## MnTeMoO6, nanosheet
HISS results
ionization potential: 8.52 eV